{"formula": "α-cristobalite SiO₂(101) slab with single (Q3) silanols at a coverage of 4.9 nm⁻²", "case": "O atom (in C9H17HfN2O3; bonded to O and C; accepting an H bond from O) of the adsorbed product of the step O-Hf(C5H5)(NMe2)2* + O3 → O-Hf(C5H5)(NMe2)(NMeCH2-OOOH)* (earlier: HfCp(NMe2)3 binds at O-H and loses NMe2 as HNMe2), adsorption density 0.61 nm⁻²", "xc": "r²SCAN on r²SCAN+rVV10 geometries", "remark": "the product may have lower forms", "ground-state partial charge on O from Bader analysis [e]": -0.56}
{"formula": "bare monoclinic HfO2(-111)", "case": "surface O atom (bonded to 3 Hf, and to Mo of the adsorbate; 0.3 Å below the adsorbate-free surface's top heavy atom) beside intact adsorbed MoF6, coverage 0.76 per nm²", "xc": "r²SCAN on r²SCAN+rVV10 geometries", "remark": "at best metastable, as a reacted form is lower", "ground-state partial charge on O from Bader analysis [e]": -1.10}